harmonic transition-state theory on optB88-vdW//rev-vdW-DF2 gives *CH3CHCH → *CH3CCH + *H on the Co/Si-terminated CoSi(100) facet (remark: the same calculation in rev-vdW-DF2 missed its lab check on barriers; a much lower path may exist) a log10 k_fwd (s⁻¹) at 200 °C of -1.4, a log10 k_fwd (s⁻¹) at 300 °C of 1.1, a log10 k_fwd (s⁻¹) at 400 °C of 2.9 and a log10 of the reverse rate constant in s⁻¹ at 300 °C, per site at unit coverages of 7.0. transition-state theory on ωB97M-V//r2SCAN+rVV10 gives the reaction [C2H3O2]* + Hf(NO3)4 → NO3* + [C2H3O2]Hf(NO3)3 at a full inhibitor layer of acetic acid (bound by AcOH + OH* → C2H3O2* + H2O; 3.4 per nm²), less one molecule per cell, on amorphous SiO2 with 4.1 OH per nm² (1.45 nm² cell, gas at 10 Pa) (remark: not checked against measurements; one patch of a glass that a learned potential made; the slab has a lower form; with estimated vibrations) a decadic logarithm of the rate coefficient in s⁻¹ for reaction out of the adsorbed state at 250 °C of -6.5. ωB97M-V without VV10//ωB97X-D3(BJ) predicts that gaseous MoOCl(OEt) (name: chloro(ethoxo)oxomolybdenum) has a total dipole moment of 3.96 D. rev-vdW-DF2 predicts that the reaction MoF6(g) + 7/4 Si2H6(g) → MoSi2(s) + 3/2 SiF4(g) + 21/4 H2(g) (remark: this method missed its lab check, putting depositions too far uphill) has a reaction energy without zero-point or thermal corrections of -8.30 eV, a reaction free energy at 200 °C with each gas at 1 bar of -10.28 eV, a reaction free energy at 300 °C with each gas at 1 bar of -10.65 eV and a reaction free energy at 400 °C with each gas at 1 bar of -11.03 eV. ωB97X-D3(BJ) gives gaseous InEt(hmds) (name: (bis(trimethylsilyl)amido)(ethyl)indium) an energy of zero-point vibrations of 7.998 eV. LAK on r2SCAN geometries gives a Zn atom (bonded to 4 O; 2.87 Å from the defect) at interstitial H (charge -1; as H on metal; nearest metals Ga at 1.6 Å, In at 2.5 Å, In at 2.5 Å, Zn at 2.6 Å and Ga at 2.6 Å) in amorphous InGaZnO4 of low density (5.53 g/cm³) (remark: such values missed their lab check; a learned potential made the glass; usually not the lowest form at this charge; the sign means little, as η is near 1) a ⁶⁷Zn quadrupolar coupling constant C_Q of -22.7 MHz. ωB97M-V//ωB97X-D3(BJ) gives gaseous GeO(OH)2 (name: dihydroxooxogermanium) a cation relaxation energy (E_relaxed − E_neutral geometry) of -0.43 eV and an energy of the optimised anion relative to the vertically formed anion of -1.18 eV. r2SCAN+rVV10 gives a slab model of the orthorhombic Pca21 ZrO2 (111) surface (free-standing, 5 cation layers) (polar c axis, coverage of 2 H2O per 46 Å² on each face) (remark: not checked against measurements; it may have no barrier to the lower form; only metastable) an average cation–OH bond length for 2-fold coordinated OH on the negative polar surface of 2.14 angstrom and an average QTAIM charge of OH with 2 cation neighbors at the surface with negative polarization charge of -0.69 e. HSE06 hybrid DFT predicts that a P-for-Si substitution (P_{Si}) in hafnon (hafnium silicate) (charge 0, spin 1/2, about C2 symmetry, nucleus: O with 1 P at 1.60 Å and 2 Hf at 2.22 to 2.30 Å, 1.6 Å from the atom with the most spin, mean of 2 alike) (remark: this charge is never the stable one) has a p-orbital spin population in the atom's PAW sphere of 0.015 electrons. DD-RSH-CAM predicts that C on Al's site in AlSb (space group F-43m) has a minimum C–Sb interatomic distance in charge state +1 of 2.32 angstrom and a carbon displacement from the lattice site in the +1 charge state of 0.03 angstrom. r2SCAN+rVV10 gives an N DB with two Ga back bonds and one Al back bond near the Si3N4/Al0.25Ga0.75N interfaces on the polar faces (1.0 Å into the Al0.25Ga0.75N from interface 2, the N face, (000-1), of Al0.25Ga0.75N against Si3N4, total charge 0, reaction: N-H + H′2 → N-H′ + HH′) (remark: one path at one site in one model; an end point may not be fully relaxed; the path dips below its end; not checked against measurements) a total-energy change from initial to final state of 0.00 eV. HSE06 hybrid DFT predicts that interstitial W in monoclinic HfO2 (space group P21/c) (with the pure elements as reservoirs) (remark: a lower state may be missing; a hybrid suits this metal reservoir poorly; not checked against measurements) has an energy of formation for net charge +1 with the electron chemical potential at the VBM of 3.50 eV and an energy of formation for net charge 0 with the electron chemical potential at the VBM of 7.94 eV. scalar-relativistic PBE0 gives an isolated neutral Y–Ir atom pair (pair energy minus the sum of the isolated-atom energies, lowest state found) (remark: not checked against measurements; lacks spin-orbit coupling, which matters here) a pair potential V(r) at r = 1.8 Å of -2.296 eV and a pair potential V(r) at r = 2 Å of -4.821 eV. transition-state theory on optB88-vdW//r2SCAN+rVV10 predicts that bis(ethylcyclopentadienyl)ruthenium adsorbed on a full inhibitor layer of acetic acid (bound by AcOH + OH* → C2H3O2* + H2O; 3.9 per nm²) on amorphous Ta2O5 with 4.7 OH per 100 Å² of surface (A = 1.27 nm² per cell) (remark: not checked against measurements; one patch of a glass that a learned potential made; the slab has a lower form; with estimated vibrations) has an Arrhenius activation energy Ea,des for desorption of the intact molecule, T = 250 °C of 0.97 eV, a log10 of the rate coefficient for molecular desorption in s⁻¹ at 150 °C of 6.6, a log10 of the rate coefficient for molecular desorption in s⁻¹ at 250 °C of 8.9 and a log10 of the rate coefficient for molecular desorption in s⁻¹ at 350 °C of 10.4. r2SCAN+rVV10 gives wz-ZnO:Na,In with 4.17% Na and 4.17% In as percentages of all cation sites (zero pressure, one Zn44Na2In2O48 SQS, single-domain state) a clamped-ion contribution to the piezoelectric constant e33 of -0.63 C/m2, an e33 (internal-strain contribution) of 2.05 C/m2 and an elastic constant C33 without internal-strain relaxation of 299 GPa. transition-state theory on r2SCAN+rVV10 predicts that the reaction N-H* + SiHCl3 → N-SiCl3* + H2 (first ligand exchange) on β-Si3N4(0001) with 6.0 NH2 and 6.0 NH per nm² (1.50 nm² cell) (remark: this method missed its lab check on barriers) has a base-10 logarithm of the forward reaction rate constant (s⁻¹) from the adsorbed complex at 300 °C of 1.6 and a base-10 logarithm of the forward reaction rate constant (s⁻¹) from the adsorbed complex at 400 °C of 3.1. LC-ωPBE-D3(BJ)/SMD//B3LYP-D4 gives the aqueous cleavage of the Si-O bond of Si(CH2SiH3)(OH)2-OSiH3 (a cluster model of a low-k film or a silane's monolayer) by OH⁻ (3 added explicit waters, c(etchant) = 1 mol/L, along the associative path) (remark: this method missed its lab check; the change with temperature is unreliable) a log10(k_Eyring/s⁻¹) per bond at 80 °C with 1 mol/L etchant of 2.3. r2SCAN on r2SCAN+rVV10 geometries predicts that a surface Ni atom (bonded to 4 Si, and to 2 C of the adsorbate; 0.2 Å above the adsorbate-free surface's top heavy atom) beside intact adsorbed hexafluoroacetylacetone (enol) on clean NiSi(010) (Pnma setting, b the shortest axis) (adsorbed at a surface density of 0.89 × 10¹⁴ per cm²) (remark: the thin slab distorts; the surface is metastable, as it has a lower form) has a Ni Bader charge (ground state) of -0.28 e and a final-state Bader charge of Ni, including the core-hole charge of 0.03 e. r2SCAN+rVV10 gives the reaction ZnH* + F* + SiH4(g) → ZnH2* + SiH3F(g) at a top Zn atom (originally bonded to 5 F) on (110) ZnF2 (surface area of 1.65 nm² per cell) (remark: not checked against measurements; a state may be metastable) a reaction energy of the ligand uptake step of 0.36 eV. r2SCAN+rVV10 predicts that the reaction Si-O + HF → Si-F + H-O of one molecule with one Si-O bond in amorphous SiOₓ with x = 1.75 (modelled as Si40O70) (at one 1.65 Å bond picked for a low transition state, with the attacked Si bonded to 3 O and 1 Si, and the leaving O to 2 Si at an angle of 135° to the bond, at the transition state) (remark: the glass is a bond-switching model) has an atoms-in-molecules (AIM) charge on the Si undergoing attack of 2.37 e, an atoms-in-molecules (AIM) net charge of the leaving oxygen of -1.56 e, a q_Bader(F of the molecule) of -0.80 e and an atoms-in-molecules (AIM) net charge of the transferred hydrogen of 0.69 e. PBEsol on r2SCAN+rVV10 geometries predicts that the Ruddlesden-Popper form of Sr2TiO4 ((001) film clamped to the lattice of SrVO3, space group I4/mmm, the ideal Ruddlesden-Popper cell's axes a ≤ b) (remark: not checked against measurements) has an average a-axis dynamical effective charge of strontium of 2.40 e, a site-averaged b-axis Born effective charge of strontium of 2.40 e, a mean Born effective charge Z*cc of Sr of 2.69 e, an average a-axis dynamical effective charge of titanium of 7.20 e, a site-averaged b-axis Born effective charge of titanium of 7.20 e and a mean Born effective charge Z*cc of Ti of 4.99 e. ωB97M-V//ωB97X-D3(BJ) gives gaseous RuFCl2 (name: dichlorofluororuthenium) an energy of the optimised anion relative to the vertically formed anion of -0.65 eV. HSE06 on r2SCAN geometries predicts that an O atom (bonded to 4 In; 2.67 Å from the defect) at an O vacancy holding one H (charge +1; as H on metal; the missing O was bonded to 4 In; nearest metals In at 2.0 Å, In at 2.4 Å, In at 2.5 Å, In at 2.6 Å and In at 3.2 Å) in a-In-Ga-O (cation ratio In:Ga = 3:1) (remark: such values missed their lab check; a learned potential made the glass) has a C_Q(¹⁷O) of -3.03 MHz. r2SCAN + defect scattering theory gives Ga on Sc's site in Al3Sc (space group Pm-3m) (remark: not checked against measurements) a residual resistivity per atomic percent in the dilute limit of 13.6 μΩ cm per at.%.